DFT results

G0W0 from r2SCAN gives AlGaSiO5 (space group P-1, No. 2) (gap: G0W0, wavelength: 589, thickness: 500) a theoretical G0W0 band gap used for the scissor correction of the spectrum of 7.77 eV.